First-principles data

Crystal  Space group  Functional  Result  experiment
ScGeSe  P4/nmm  r²SCAN  electrical resistivity along the a axis at 300 K 17 uOhm cm; c-axis resistivity at 300 K 290 uOhm cm  -
La3Pd3Ge  Imm2  r²SCAN  electrical resistivity along the a axis at 300 K 61 uOhm cm; resistivity ρ_b at T = 300 K 60 uOhm cm; c-axis resistivity at 300 K 130 uOhm cm  -
DyCuGe  P63mc  r²SCAN  electrical resistivity along the a axis at 300 K 28 uOhm cm; c-axis resistivity at 300 K 91 uOhm cm  -
W3Mo  I4/mmm  PBEsol + SOC  electrical resistivity along the a axis at 300 K 5.9 uOhm cm; c-axis resistivity at 300 K 6.7 uOhm cm  -
Ni9Ge2S2  I-4m2  r²SCAN  electrical resistivity along the a axis at 300 K 42 uOhm cm; c-axis resistivity at 300 K 180 uOhm cm  -
LaGe5  Immm  r²SCAN  electrical resistivity along the a axis at 300 K 32 uOhm cm; resistivity ρ_b at T = 300 K 59 uOhm cm; c-axis resistivity at 300 K 30 uOhm cm  -
RhGa3  Cmcm  r²SCAN  electrical resistivity along the a axis at 300 K 53 uOhm cm; resistivity ρ_b at T = 300 K 29 uOhm cm; c-axis resistivity at 300 K 28 uOhm cm  -
Zr5CSb3  P63/mcm  PBEsol + SOC  electrical resistivity along the a axis at 300 K 210 uOhm cm; c-axis resistivity at 300 K 86 uOhm cm  -
HfAl4C4  P-3m1  PBEsol + SOC  electrical resistivity along the a axis at 300 K 39 uOhm cm; c-axis resistivity at 300 K 1800 uOhm cm  -
DyPdIn  P-62m  r²SCAN  electrical resistivity along the a axis at 300 K 86 uOhm cm; c-axis resistivity at 300 K 32 uOhm cm  -
Mg5Ga2  Ibam  r²SCAN  electrical resistivity along the a axis at 300 K 18 uOhm cm; resistivity ρ_b at T = 300 K 16 uOhm cm; c-axis resistivity at 300 K 17 uOhm cm  -
SmPdZn  P-62m  r²SCAN  electrical resistivity along the a axis at 300 K 68 uOhm cm; c-axis resistivity at 300 K 39 uOhm cm  -
ScTe4  P4/mcc  PBEsol + SOC  electrical resistivity along the a axis at 300 K 35 uOhm cm; c-axis resistivity at 300 K 760 uOhm cm  -
Ca2IrPdZn  Imm2  PBEsol + SOC  electrical resistivity along the a axis at 300 K 13 uOhm cm; resistivity ρ_b at T = 300 K 19 uOhm cm; c-axis resistivity at 300 K 15 uOhm cm  -
BaIr2In9  P6/mmm  r²SCAN  electrical resistivity along the a axis at 300 K 43 uOhm cm; c-axis resistivity at 300 K 23 uOhm cm  -
MnCu3  Pm-3m  GGA-PBEsol  electrical resistivity along the a axis at 300 K 13 uOhm cm; c-axis resistivity at 300 K 21 uOhm cm  -
Bi3Se4  R-3m  PBEsol + SOC  electrical resistivity along the a axis at 300 K 76 uOhm cm; c-axis resistivity at 300 K 140 uOhm cm  -
LaAu3In4  P4/mmm  r²SCAN  electrical resistivity along the a axis at 300 K 17 uOhm cm; c-axis resistivity at 300 K 45 uOhm cm  -
Ti3GeO  Cmcm  r²SCAN  electrical resistivity along the a axis at 300 K 41 uOhm cm; resistivity ρ_b at T = 300 K 85 uOhm cm; c-axis resistivity at 300 K 37 uOhm cm  -
Y2RhIrAl  Imm2  PBEsol + SOC  electrical resistivity along the a axis at 300 K 24 uOhm cm; resistivity ρ_b at T = 300 K 83 uOhm cm; c-axis resistivity at 300 K 110 uOhm cm  -
La2MgNi2  P4/mbm  r²SCAN  electrical resistivity along the a axis at 300 K 75 uOhm cm; c-axis resistivity at 300 K 58 uOhm cm  -
AlB2-type BaGa2  P6/mmm  r²SCAN  electrical resistivity along the a axis at 300 K 64 uOhm cm; c-axis resistivity at 300 K 210 uOhm cm  -
Ta2Si  I4/mcm  PBEsol + SOC  electrical resistivity along the a axis at 300 K 48 uOhm cm; c-axis resistivity at 300 K 31 uOhm cm  resistivity 124 μΩ cm (293 K), resistivity 124 μΩ cm (C16)
LaPd2Ge2  I4/mmm  r²SCAN  electrical resistivity along the a axis at 300 K 42 uOhm cm; c-axis resistivity at 300 K 17 uOhm cm  -
ScRhIrSi2  I-4m2  PBEsol + SOC  electrical resistivity along the a axis at 300 K 27 uOhm cm; c-axis resistivity at 300 K 12 uOhm cm  -
LuAgSn  P-62m  PBEsol + SOC  electrical resistivity along the a axis at 300 K 58 uOhm cm; c-axis resistivity at 300 K 22 uOhm cm  -
Sr2Pd4Ga3Al  P-4m2  r²SCAN  electrical resistivity along the a axis at 300 K 25 uOhm cm; c-axis resistivity at 300 K 47 uOhm cm  -
Ba2ZnGa4Al3  P-4m2  r²SCAN  electrical resistivity along the a axis at 300 K 24 uOhm cm; c-axis resistivity at 300 K 56 uOhm cm  -
CrMnIr2  P4/mmm  GGA-PBEsol  electrical resistivity along the a axis at 300 K 13 uOhm cm; c-axis resistivity at 300 K 16 uOhm cm  -
Pd2In  Pnma  r²SCAN  electrical resistivity along the a axis at 300 K 23 uOhm cm; resistivity ρ_b at T = 300 K 10 uOhm cm; c-axis resistivity at 300 K 7.3 uOhm cm  -
CoSbTe  Pmn21  r²SCAN  electrical resistivity along the a axis at 300 K 22 uOhm cm; resistivity ρ_b at T = 300 K 36 uOhm cm; c-axis resistivity at 300 K 27 uOhm cm  -
YMnC2  Cmcm  GGA-PBEsol  electrical resistivity along the a axis at 300 K 20 uOhm cm; resistivity ρ_b at T = 300 K 83 uOhm cm; c-axis resistivity at 300 K 32 uOhm cm  -